Simulation summary

Compound, Space group, System, Method, Remark, Result
Sn on 1L 1T-SnS2 (one adsorbed atom), -, -, rev-vdW-DF2, the same calculation in r2SCAN+rVV10 missed its lab check on barriers, hopping diffusion barrier in the easiest direction 0.322 eV
"Si(GeH3)3–OH + H3O⁺(aq) (Si–O acid hydrolysis, SiGe cluster model)", -, "3 further explicit waters, etchant at 1 mol/L, associative path", LC-ωPBE-D3(BJ)/SMD//B3LYP-D4, "this method missed its lab check; probably too high, as the hydronium must stay beside the bond", "Gibbs energy barrier at 25 °C (largest rise from the reactants or any minimum reached first) 62.2 kJ/mol; log10 of the Eyring rate per bond in s⁻¹ (25 °C, 1 mol/L of etchant) 1.9"
aniline adsorbed on bare anatase TiO2(001), -, "coverage 0.78 per nm², intact", r²SCAN+rVV10, "the real surface's reconstruction is left out; the surface is metastable, as it has a lower form; a bond of the surface opens", "shortest bond from adsorbate N to surface Ti 2.17 Å; shortest hydrogen bond (N-H···O, from the adsorbate's H to the acceptor) 1.60 Å; largest change in N-H bond length on adsorption 0.054 Å; largest change in C-N bond length on adsorption 0.041 Å"
ZrN (zirconium mononitride), #225, "vacancy-assisted Rh migration, on Zr's site, paired with a vacancy of Zr", RPBE on r²SCAN geometries, not checked against measurements, solute-vacancy binding energy (positive if they attract) -0.01 eV
isolated Bi adatom at the B-type step (triangular microfacet) on Al(111), -, -, RPBE, the same calculation in r2SCAN+rVV10 missed its lab check on metal adatoms, "adsorption energy at the step's foot, from the free atom (negative if bound) -2.722 eV"
V2N (divanadium nitride), #162, "Li at the vanadium position, rich limits set by the pure elements or spontaneous vacancies, ignoring other compounds", r2SCAN, not checked against measurements, "solution energy (V-rich, Li from bulk Li) 1.23 eV; solution energy (N-rich, Li from bulk Li) -0.41 eV"
interstitial H near the Al2SiO5/GaN(0001) interface, -, "3.9 Å into the GaN from interface 1, the Ga face, (0001), of GaN against Al2SiO5, bonded to 1 N at charge +1, bonded to 3 Ga at charge -1", HISS, "one site in one model; a metastable level in HSE06; the H stays a proton, with its electrons on the stack's own atoms; its depth differs with its charge; the same calculation in HSE06 missed its lab check", transition level above valence band of GaN (0/-1) 2.66 eV
amorphous indium zinc oxide with an atomic In:Zn ratio of 2:1, -, "O atom (bonded to 2 In and 1 Zn at 1.92 to 2.09 Å), defect-free, quenched sample 4", HSE06 on r²SCAN geometries, such values missed their lab check; a learned potential made the glass, quadrupole coupling C_Q of ¹⁷O 5.56 MHz
Ta2AlC, #194, Au at the Ta position, r2SCAN, -, magnetic moment of Au 0 μB; relaxation volume 4.2 Å³; shortest Au-Al distance 2.48 Å; shortest Au-C distance 2.78 Å; shortest Au-Ta distance 3.14 Å
amorphous SiO2 with one OH group per six Si atoms (Si36O75H6 model), -, "reaction Si-O + HBr → Si-Br + H-O of one molecule with one Si-O bond, at one 1.59 Å bond picked as typical, with the attacked Si bonded to 4 O, and the leaving O to 2 Si at an angle of 172° to the bond, in the product", r²SCAN+rVV10, the glass is a bond-switching model; the attacked bond doesn't fully break, Bader charge of the attacked Si 3.18 e; Bader charge of the leaving O -1.53 e; Bader charge of the molecule's Br -0.66 e; Bader charge of the transferred H 0.69 e
fluorinated α-Al2O3(0001) with 10.2×10¹⁴ F/cm², -, "reaction Al(dmae)3* → Al vacancy + Al(dmae)3(g) (dmae = 2-dimethylaminoethoxide) at a top Al atom (originally bonded to 3 F and 3 O), in a rebuilt form of the surface, 1.37 nm² cell", r²SCAN+rVV10, "not checked against measurements; the surface has many rebuilt forms, and lower ones may exist", desorption energy of the etch product 7.52 eV
(-111) facet of monoclinic HfO2 hydroxylated to 2.3 terminal and 2.3 bridging OH sites per nm², -, "band of the O-H stretch of OH bonded to Hf (one mode per cell) at the reacting site before the step O-H* + RuCp2 → O-Ru(C5H5)* + CpH, 1.3 nm² cell", PBEsol, not checked against measurements, "infrared intensity (per cell, field normal to the surface) 8.1 km/mol"
TaC (tantalum monocarbide), #225, "freestanding (100) thin film (t = 1.79 nm), 8 atomic layers", PBEsol + non-self-consistent spin-orbit coupling on rescaled r²SCAN geometries, -, density of states at the Fermi level 0.329 states/(eV atom)
amorphous gallium zinc oxide with an atomic Ga:Zn ratio of 2:1, -, "O atom (bonded to 1 Ga and 2 Zn; 2.10 Å from the defect) at interstitial H (charge -1; as a hydroxyl; nearest metals Zn at 2.3 Å, Ga at 2.5 Å, Ga at 3.1 Å, Zn at 3.4 Å and Ga at 3.4 Å)", r2SCAN, "such values missed their lab check; a learned potential made the glass; metals trap two of the electrons; the sign means little, as η is near 1", quadrupole coupling C_Q of ¹⁷O 4.04 MHz; field-gradient asymmetry η 0.91
clean Ru(0001) surface, -, "N atom (bonded to 2 C and Ta) of intact adsorbed Ta(NtBu)(NEt2)3, coverage 0.63 per nm²", r²SCAN+rVV10, -, shortest bond length N-C 1.46 Å; longest bond length N-C 1.47 Å; bond length N-Ta 2.03 Å; height above the adsorbate-free surface's top heavy atom 3.7 Å
Ruddlesden-Popper form of Ca5Ti4O13, -, "stress-free, space group Cmc21, the ideal Ruddlesden-Popper cell's axes a ≤ b", r²SCAN+rVV10, "this method missed its lab check; the cell is polar, so this may be a frozen ferroelectric's response", soft-mode frequency along a 66 cm-1; soft-mode frequency along b 66 cm-1; soft-mode frequency along c 211 cm-1; soft-mode share of the ionic permittivity along a 0.37; soft-mode share of the ionic permittivity along b 0.37; soft-mode share of the ionic permittivity along c 0.22
AlN (aluminum nitride), -, "pair made of Sc at the Al position and Zr at the Al position, in its lowest form at each charge", HSE06, not checked against measurements, "relaxation volume (charge 0) 17.1 Å³; slope of the formation energy with tensile biaxial strain in the (001) plane (charge 0) -376 meV/%; slope of the formation energy with tensile strain under uniaxial stress along [100] (charge 0, minimum over orientations) -153 meV/%; slope of the formation energy with tensile strain under uniaxial stress along [100] (charge 0, maximum over orientations) -110 meV/%"
splitting of Si3H8* into SiH3SiH2* and SiH3* on the silicon-terminated (10-12) face of NbSi2 already carrying 6.5 adsorbed bromine atoms per square nanometer, -, 1.53 nm² cell, harmonic transition-state theory on rev-vdW-DF2, "this method missed its lab check on clean surfaces' barriers; the surface itself rearranges; the layer rearranges into a higher form than its reference, and a lower one may exist; only an estimate, as no saddle converged", "log10 of the reaction probability per collision from the gas (300 °C, if the layer doesn't block it) -22.1"
reaction Al(CH3CH(CH2)CH3)3* → Al(CH3CH(CH2)CH3)2* + CH3CH(CH2)CH3* on Al/Ni-terminated NiAl(110) precovered with 2.4 Me-amd per nm², -, "1.64 nm² cell, Me-amd: N,N'-dimethylacetamidinate", harmonic transition-state theory on optB88-vdW//rev-vdW-DF2, "the same calculation in rev-vdW-DF2 missed its lab check on clean surfaces' barriers; the layer rearranges into a higher form than its reference, and a lower one may exist; any barrier to entering the layer is left out; may be too fast, as any rise to the separated fragments isn't counted", "log10 of the reaction probability per collision from the gas (300 °C, if the layer doesn't block it) -7.7"
aqueous-phase hydrolysis of the B–N linkage in the cluster B(OH)2-NHBH2 modelling boron nitride, -, "3 further explicit waters, in pure water, associative path", DLPNO-CCSD(T)/CBS//B3LYP-D4 plus ωB97M-V/SMD solvation, "this method missed its lab check; in ωB97M-V/SMD it lies below a neighboring minimum, so is no barrier from that side", "Gibbs energy of the third transition state relative to the separated reactants (B-N breaks, 25 °C) 65.2 kJ/mol"
cubic yttrium(III) oxide, #206, "pair made of Ge at the Y position and N at the O position, charge +3, spin 1/2, on the Y site with 6 O at a mean 2.28 Å, about C1 symmetry, nucleus: Ge with 4 O at 1.85 to 1.94 Å and 1 N at 1.90 Å, part of the defect, 1.9 Å from the atom with the most spin", HSE06, -, quadrupole coupling eQVzz/h of ⁷³Ge -10.9 MHz; field-gradient asymmetry η 0.42; net spin on the atom (in its Voronoi cell) -0.005 electrons; net s spin on the atom (in its PAW sphere) -0.007 electrons; net p spin on the atom (in its PAW sphere) -0.009 electrons; net d spin on the atom (in its PAW sphere) 0.003 electrons
amorphous Ga-Zn oxide (Ga:Zn = 1:1), -, "Ga atom (bonded to 4 O; 3.86 Å from the defect) at an O vacancy holding one H (charge -1; as H on metal; the missing O was bonded to 1 Ga and 3 Zn; nearest metals Zn at 1.7 Å, Ga at 1.7 Å, Zn at 1.8 Å, Zn at 2.1 Å and Zn at 3.7 Å)", HSE06 on r²SCAN geometries, such values missed their lab check; a learned potential made the glass; it may ionize in a larger cell; metals trap two of the electrons, quadrupole coupling C_Q of ⁷¹Ga -19.6 MHz
Mo2C (dimolybdenum carbide), #60, Ti in an interstitial position, r2SCAN, not checked against measurements, solution energy (against bulk Ti) 4.12 eV
amorphous In-Ga oxide (In:Ga = 2:1), -, "Ga atom (neighbours O at 1.94, 1.95, 1.98, 1.98 and 1.99 Å; H at 1.83 Å; nearest metal In at 2.86 Å; 1.83 Å from the defect) at an O vacancy holding one H (charge +1; as H on metal; the missing O was bonded to 2 In and 1 Ga; nearest metals In at 1.9 Å, Ga at 2.0 Å, In at 2.5 Å, In at 3.4 Å and In at 3.4 Å)", HSE06 ΔSCF on r²SCAN geometries, "not checked against measurements; a learned potential made the glass; without the cell's charged background, about 0.2 eV higher per unit of positive charge", core-level Ga 2p binding-energy shift (relative to its element's mean in the defect-free film) -0.31 eV
N2 adsorbed at the bare (110) facet of GaAs, -, "coverage 0.74 per nm², intact", r²SCAN+rVV10, -, shortest nonbonded distance from adsorbate N to surface Ga 2.71 Å; largest change in N-N bond length on adsorption 0.001 Å
Pca21-phase Hf0.5Zr0.5O2 doped with 6.25% La and 6.25% Gd (cation-site basis) and containing 3.12% compensating O vacancies (O-site basis), -, "stress-free, one quasi-random Hf14Zr14La2Gd2O62 cell", LDA, -, mean static permittivity (at fixed strain) 24.6; static permittivity along the long axis a (at fixed strain) 21.6; static permittivity along b (at fixed strain) 25.4; static permittivity along the polar axis c (at fixed strain) 26.8
the aqueous cleavage of the Si-N bond of Si(NH2)(OH)2-NH2 (a cluster model of silicon nitride) by H3PO4, -, "3 further explicit waters, etchant at 1 mol/L, associative path", ωB97M-V/C-PCM//B3LYP-D4, this method missed its lab check, "Gibbs energy of the second intermediate relative to the separated reactants (adduct, 25 °C) -21.9 kJ/mol; Gibbs energy of the third intermediate relative to the separated reactants (adduct, 25 °C) -59.7 kJ/mol"
bimolecular gas-phase exchange SiHBr3 + SiH4 → SiH2Br2 + SiH3Br, -, -, ωB97M-V//ωB97X-D3(BJ), not checked against measurements, "activation enthalpy at 298 K (from separated reactants, singlet path) 184.4 kJ/mol"
H-covered Ge(110), -, "reaction GeH3SiH3(g) + H* → SiH3* + GeH4(g) (exchange with a surface group; the two bonds swap partners) at a surface Ge atom, 1.36 nm² cell", transition-state theory on HSE06-D3(BJ)//r²SCAN+rVV10, not checked against measurements, "log10 of the rate of crossing the barrier in s⁻¹ (from the gas at 1 Torr, per free site, 300 °C) -14.1; log10 of the rate of crossing the barrier in s⁻¹ (from the gas at 1 Torr, per free site, 400 °C) -11.6; log10 of the rate of crossing the barrier in s⁻¹ (from the gas at 1 Torr, per free site, 500 °C) -9.8; log10 of the rate constant of crossing the barrier in s⁻¹ (from the adsorbed state, 300 °C) -6.3; log10 of the rate constant of crossing the barrier in s⁻¹ (from the adsorbed state, 400 °C) -3.4; log10 of the rate constant of crossing the barrier in s⁻¹ (from the adsorbed state, 500 °C) -1.4"
RuTi, #221, "Mn in solid solution, rich limits set by the pure elements or spontaneous vacancies, ignoring other compounds", RPBE on r²SCAN geometries, the same calculation in r2SCAN missed its lab check; may not be converged with the cell's size; this route is in doubt, "equilibrium activation energy of diffusion by Ti vacancies, from its most stable site (Ru-rich) 4.53 eV; equilibrium activation energy of diffusion by Ti vacancies, from its most stable site (Ti-rich) 8.13 eV"
gaseous InCp3⁻, -, "doublet, rearranged, anion of: tris(cyclopentadienyl)indium", ωB97X-D3(BJ), -, zero-point energy 6.739 eV
a-InGaZnO (In:Ga:Zn = 3:1:1), -, "O atom (bonded to 1 In and 2 Ga; 2.97 Å from the defect) at interstitial H (charge -1; as H on metal; nearest metals In at 1.9 Å, In at 1.9 Å, Ga at 3.2 Å, Ga at 3.3 Å and Ga at 3.3 Å)", HSE06 on r²SCAN geometries, such values missed their lab check; a learned potential made the glass; usually not the lowest form at this charge, quadrupole coupling C_Q of ¹⁷O 4.54 MHz